Calculated properties

Calculations on a rhombohedral InAl3P2Sb2(11-20) slab (R3m) (4.2 Å thick) with PBEsol+D3 (remark: doubtful: it includes the strain energy of another functional's geometry) yield a surface energy of 0.7 J/m2.

Calculations on the (100) surface of Ni5Ga2Sb (I4/mmm) (3.7 Å film) with DFT-LDA yield a work function of 4.7 eV.

With hybrid DFT (HSE06), we obtain for triclinic Mg2Cu4Si2S2SbTe5 (P1) (closely spaced dopants) a calculated widest gap near the Fermi level of 1.001 eV and a calculated gap between filled and empty levels of 0.157 eV.

With r2SCAN+SOC, we obtain for a neutral Cu-on-La antisite (20-fold site) in La3Ir7Cu2 (C2/m) (36-atom cell, from the pure elements) (remark: doubtful: it includes the strain energy of another functional's geometry) a formation energy of 5.1 eV.

Calculations on an orthorhombic Ta3V2Mo3(010) slab (Immm) (11.2 Å thick) with HSE12s (remark: doubtful: it includes the strain energy of another functional's geometry) yield a surface energy of 3.0 J/m2.

Calculations on tetragonal Hf3SnTe4 (I4mm) with r2SCAN+rVV10 yield a bulk modulus of 41 GPa.

With PBEsol+DMFT, we obtain for a (10-11) slab of Fe3AlGe (film thickness ~8 Å, plane indexed on the ordered lattice) a calculated band gap of 0.0 eV.

Calculations on Sn2As2Te5 (P-3m1) with rVV10 yield a bulk modulus of 40 GPa.